When SrNiSi$_{2}$ in R-3m, No. 166 is calculated with MACE-MPA-0 (machine-learned potential), the Hill shear modulus is 52.19 GPa, the VRH-averaged elastic modulus E is 129.5 GPa, the elastic tensor component C$_{11}$ is 198.8 GPa, the elastic tensor component C$_{12}$ is 65.45 GPa, the elastic tensor component C$_{13}$ is 35.44 GPa and the elastic tensor component C$_{33}$ is 115.5 GPa. We ran PET-OMat-S (machine-learned potential) on Cr2AlB2 in Cmmm and found that its ω$_{max}$(Γ) of the simulation cell is 883.5 cm⁻¹. We ran DFT (LDA) on VCuAl in I4mm, No. 107 (with the lattice vectors of TaCuAl) and found that its calculated bandgap is 0.00 eV. When gallium nitride in R3m, No. 160 (+1.6% biaxial strain in (0001), no Poisson relaxation) is calculated with DFT (r2SCAN), the strain energy per atom is 8.723 meV per atom and the mean in-plane normal stress in the tension-positive convention is 7.413 GPa.